Task: estimate the r2SCAN meta-GGA result for KLiPu₂S₄ [Cmcm, No. 63].
Answer: site moments (Pu) 4.72 μB

Q: What does r2SCAN meta-GGA give for Mn₂VSn [Fm3̄m, No. 225]?
A: The electrons per atom (filled shells, Mn 3d) is 5.7, the band centre from the Fermi level (filled shells, Mn 3d) is -3.20 eV, the electrons per atom (filled shells, V 3d) is 3.9, the band centre from the Fermi level (filled shells, V 3d) is -2.11 eV, the electrons per atom (filled shells, Sn 5s) is 1.4 and the band centre from the Fermi level (filled shells, Sn 5s) is -8.98 eV.

Task: estimate the r2SCAN+U result for Ni2VBO6 [Pnma].
Answer: electron density of states mass 15 m_e, effective density of conduction states at 300 K 1.4e+21 per cm³, distance to the next conduction band of its spin 0.00 eV, hole mass 4.8 m_e, hole density of states mass 6.9 m_e and effective density of valence states at 300 K 4.5e+20 per cm³

Task: estimate the r2SCAN meta-GGA result for RuRh₅ [P4/mmm, No. 123].
Answer: permittivity at 633 nm (ε1) -39 and permittivity at 633 nm (ε2) 35